Calculated properties

* orthorhombic RbAlS₂ (Ama2), (110) surface, 5.2 Å thick layer: N12 ionization potential 4.86 eV
* Li2Ba2ThS5 (C2/m): OFR2 hole mass (harmonic mean over directions) 0.775 m_e
* SrLaRh2N2 (P-4m2): r2SCAN-L density of states within about 0.4 eV of the Fermi level 0.389 states/eV per atom
* rhombohedral BeHg₃Te₃S (R3m): r2SCAN hole mass (harmonic mean over directions) 0.167 m_e, highest zone-centre vibration of the computed cell 526.9 cm⁻¹, energy of mixing from BeHg3Te4 and BeHg3S4 in the P-43m structure 20.95 meV/atom